Calculations on a C atom (in a molecule with no bond to the surface; bonded to 2 H, O and C) of intact adsorbed SiMe3(OEt) on hydroxylated α-Al2O3(0001), with 15.3 bridging OH per nm² (coverage 0.73 per nm²) with PBEsol ΔSCF on r2SCAN+rVV10 geometries (remark: its lab check passed, but had no case like this) yield a BE(C 1s) relative to E$_{vac}$ of the surface prior to adsorption (single-line experimental calibration) of 291.20 eV.
With HSE06 ΔSCF on r2SCAN+rVV10 geometries, we obtain for a surface C atom (bonded to 3 H, and to C of the adsorbate; 1.3 Å below the adsorbate-free surface's top heavy atom) beside reacted C2H2 (turned into C3H5 (with CH3 from the slab, on Si)) on α-cristobalite SiO$_2$(101) slab terminated by 2.4 Me3SiO and 2.4 OH groups per nm² of surface (adsorption density 0.61 nm⁻²) (remark: its lab check passed, but had no case like this; one of several forms of this termination; other products may be lower) a BE(C 1s) relative to E$_{vac}$ of the surface prior to adsorption (single-line experimental calibration) of 289.34 eV.
With r2SCAN ΔSCF on r2SCAN+rVV10 geometries, we obtain for a C atom (bonded to 3 H and C; 1.6 Å above the adsorbate-free surface's top heavy atom) of intact adsorbed Hf(NEt2)4 on (-111)-oriented monoclinic HfO$_2$ after surface hydroxylation (2.3 × 10¹⁴ terminal and 2.3 × 10¹⁴ bridging OH groups/cm²) (adsorption density 0.57 nm⁻²) (remark: its lab check passed, but had no case like this; at best metastable, as a reacted form is lower) a BE(C 1s) relative to E$_{vac}$ of the surface prior to adsorption (single-line experimental calibration) of 289.74 eV.
Calculations on a C atom (bonded to 3 H and O) of intact adsorbed MeOH on a-Si$_3$N$_4$ with 4.3 F/nm² and 4.3 NH/nm² (adsorption density 0.86 nm⁻²) with r2SCAN ΔSCF on r2SCAN+rVV10 geometries (remark: its lab check passed, but had no case like this; one small patch, and a learned potential made the glass; the surface is metastable, as it has a lower form) yield a BE(C 1s) relative to E$_{vac}$ of the surface prior to adsorption (single-line experimental calibration) of 292.19 eV.
With r2SCAN ΔSCF on r2SCAN+rVV10 geometries, we obtain for a C atom (in C7H20NSi, which has no bond to the surface; bonded to 3 H and Si; C-Si 1.85 Å; one of 2 alike) of reacted SiMe3(NEt2) (turned into C7H20NSi (with H from the slab, with no bond to the surface)) on hydroxylated anatase TiO$_2$(001) slab with 4.7 terminally bound OH per nm² of surface (adsorption density 0.78 nm⁻²) (remark: its lab check passed, but had no case like this; the real surface's full reconstruction is left out; other products may be lower) a BE(C 1s) relative to E$_{vac}$ of the surface prior to adsorption (single-line experimental calibration) of 290.21 eV.